First-principles data

formula & case & functional & remark & ¹¹⁵In C_Q [MHz] \\
\hline
amorphous InGaZnO4 with a low mass density of 5.53 g cm⁻³ & In atom (bonded to 5 O; 2.63 Å from the defect) at interstitial H (charge +1; as a hydroxyl; nearest metals Zn at 2.5 Å, In at 2.6 Å, In at 2.6 Å, In at 2.7 Å and Ga at 2.9 Å) & HSE06 on r2SCAN geometries & such values missed their lab check, which had only other elements; a learned potential made the glass & 361 \\